At the MACE-MPA-0 (machine-learned potential) level, Pt₄Rh₇Ru (space group P-3m1) shows a K_0 of 270 GPa.
According to hybrid DFT (HSE06), ordered Sr₀.₃₇₅Ca₀.₆₂₅ (space group Cmmm) has a K_0 of 15 GPa.
According to MACE-MPA-0 (machine-learned potential), Ni₂PtRu (space group I-4m2) has a K_0 of 255 GPa.
According to DFT (PBEsol), Cu₃NiCo (space group I4mm) has a K_0 of 191 GPa.
According to EAM (force field), Au₅Cu₃ (space group Amm2) has a K_0 of 216 GPa.
According to DFT (PBEsol), Bi₃SbTe₂ (space group C2/c) has a K_0 of 52 GPa.
According to DFT (r2SCAN), PoSe (space group P4/mmm) has a K_0 of 50 GPa.
According to DFT (PBEsol), YScInN3 (space group Pmmn) has a K_0 of 183 GPa.
At the PET-OMAD-S (machine-learned potential) level, Mo₃V₂ (space group R-3m) shows a K_0 of 225 GPa.
At the PET-MAD-S 1.6 (machine-learned potential) level, Pd₂Pt₂Ca₂P₃ (space group I-4m2) shows a K_0 of 116 GPa.
At the MACE-MPA-0 (machine-learned potential) level, ordered BaAu₂Si₀.₅Ge₀.₅S₂Se₂ (space group P2) shows a K_0 of 16 GPa.
According to DFT (PBEsol), ordered Sc₂Si₀.₅Ge₀.₅O₅ (space group I-4m2) has a K_0 of 166 GPa.